Simulation summary

Task: estimate the DFT-PBEsol result for Ru₆₅Nb₃₅ with an amorphous structure (quenched from the melt) (remark: a learned potential made the glass).
Answer: typical Nb–Nb nearest-neighbor distance 2.95 Å, typical interatomic distance from niobium to the closest ruthenium 2.55 Å and typical Ru–Ru nearest-neighbor distance 2.55 Å